Simulation summary

At the r2SCAN level, Na3TmSc2Se6 in C2/m shows a mean atomic volume of 23.6 Å³/atom.
At the r2SCAN level, Au2 Ga1 Zn8 in #12 shows an interband ε2 at 0.5 eV of 132, an interband ε2 at 0.75 eV of 86, an interband ε2 at 1 eV of 66, an interband ε2 at 1.25 eV of 45, an interband ε2 at 1.5 eV of 35 and an interband ε2 at 2 eV of 19.
According to HSE06, Cd1 O5 Zn4 in #119 has a calculated direct band gap of 1.89 eV and a calculated band gap with SOC of 1.87 eV.
At the r2SCAN level, HfZr5Ru4 in P4/mmm shows a mean atomic volume of 18.3 Å³/atom.
At the r2SCAN level, Ca1 La1 Ni2 Sb2 in #194 shows a first-neighbor distance r(Ni–Sb) of 2.50 Å, a first-neighbor distance r(Ca–Sb) of 3.25 Å and a first-neighbor distance r(La–Ni) of 3.27 Å.
According to r2SCAN, Cs2Rb4Zn2O5 in C2/m has a mean atomic volume of 23.0 Å³/atom.
According to r2SCAN, Ag1 Cl2 F2 K2 in #64 has a main component Vzz of the EFG tensor at K of -0.87 ×10²¹ V/m², a K quadrupolar asymmetry parameter ηQ of 0.28, a size of the K NMR quadrupolar coupling CQ of 1.27 MHz, a highest NQR transition frequency for K of 0.643 MHz, a main component Vzz of the EFG tensor at Ag of -9.21 ×10²¹ V/m² and an Ag quadrupolar asymmetry parameter ηQ of 0.23.
At the HSE06 level, Ni1 Pt3 Se6 Tl2 in #164 shows a calculated direct band gap of 0.40 eV, a calculated band gap with SOC of 0.18 eV and a calculated Eg^dir (with SOC) of 0.33 eV.
At the r2SCAN level, Mg2 Ni3 Sc3 in #193 shows a number of electrons in occupied 3d states per Sc atom of 1.9, an occupied Sc 3d band centre relative to EF of -1.71 eV, a number of electrons in occupied 3d states per Ni atom of 9.0 and an occupied Ni 3d band centre relative to EF of -1.89 eV.
According to r2SCAN, Mn4 Mo1 Nb5 in #123 has a mean imaginary part of the interband dielectric function from 800 to 2500 nm of 31.
At the r2SCAN level, Ag4 Ga2 In2 Mg3 in #164 shows a real part of the dielectric constant at a wavelength of 633 nm of -12 and an optical dielectric constant (imaginary part, 633 nm) of 14.
According to r2SCAN, Ca3SiO4Cl2 in P21/c has an enthalpy of formation of -3.16 eV per atom.
According to r2SCAN, P2 Rh3 Sr1 in #12 has a Drude plasma frequency of 2.38 eV, an rms electron group velocity at EF of 2.92 ×10⁵ m/s, a ρ0λ product of 27.5 ×10⁻¹⁶ Ω m², a ħω_p,min of 1.37 eV, a largest principal plasma frequency of 3.16 eV and a ρλ product along the best axis of 15.2 ×10⁻¹⁶ Ω m².
At the r2SCAN+rVV10 shifted to the HSE06 gap level, C₁₈H₁₈O₅ in #5 shows a direct optical absorption onset E_onset at 1 μm⁻¹ of 4.01 eV, a calculated absorption onset energy minus bandgap of 0.22 eV, a direct optical absorption onset E_onset at 10 μm⁻¹ of 4.01 eV, an absorption coefficient at 589 nm from direct transitions of 0.00 per μm and an ideal solar cell efficiency for a 0.5 μm thick absorber with direct absorption only of 0.0 %.
At the r2SCAN+rVV10 level, Rb2NiPt2S4 in Fmmm shows a main component Vzz of the EFG tensor at Rb of -3.67 ×10²¹ V/m², a Rb quadrupolar asymmetry parameter ηQ of 0.71, a size of the Rb NMR quadrupolar coupling CQ of 11.8 MHz, a highest NQR transition frequency for Rb of 6.41 MHz, a main component Vzz of the EFG tensor at Ni of -13.1 ×10²¹ V/m² and a Ni quadrupolar asymmetry parameter ηQ of 0.29.
At the r2SCAN level, C2 Nb4 Sb1 Sn1 in #187 shows a CIE L* of 77, a CIELAB red-green coordinate a* of 0.00, a CIELAB b* of 3 and a CIE 1976 a,b chroma of 4.
At the r2SCAN level, Ag1 As2 Cu1 Sr1 in #129 (remark: elastically unstable) shows a mass density of 6.62 g cm⁻³.
At the r2SCAN level, Ge1 S3 Se4 Y8 in #166 shows a B0 of 85 GPa.
At the r2SCAN level, ScNiIrAl in F-43m shows a number of electrons in occupied 3p states per Al atom of 2.4 and an occupied Al 3p band centre relative to EF of -3.76 eV.
At the r2SCAN level, La3 Ni2 Pd1 Sn3 in #189 shows a number of electrons in occupied 5d states per La atom of 2.3, an occupied La 5d band centre relative to EF of -2.38 eV, a number of electrons in occupied 4f states per La atom of 0.2, an occupied La 4f band centre relative to EF of -1.65 eV, a number of electrons in occupied 3d states per Ni atom of 8.9 and an occupied Ni 3d band centre relative to EF of -1.79 eV.
At the r2SCAN+rVV10 level, CsAgNpS3 in Cmcm shows a main component Vzz of the EFG tensor at Cs of 7.36 ×10²¹ V/m², a Cs quadrupolar asymmetry parameter ηQ of 0.11, a size of the Cs NMR quadrupolar coupling CQ of 0.610 MHz, a highest NQR transition frequency for Cs of 0.131 MHz, a main component Vzz of the EFG tensor at Ag of -3.92 ×10²¹ V/m² and an Ag quadrupolar asymmetry parameter ηQ of 0.53.
According to r2SCAN+rVV10, Bi1 Pt1 Sr1 in #62 has a CIE L* of 72, a CIELAB red-green coordinate a* of 1, a CIELAB b* of -1 and a CIE 1976 a,b chroma of 1.
According to r2SCAN, Ca3Mg4Au4 in Immm has a B0 of 57 GPa.
At the r2SCAN level, Mn2 Pd6 Pt1 in #12 shows an average Mn Bader charge of 0.97 e, an average Pd Bader charge of -0.23 e and an average Pt Bader charge of -0.58 e.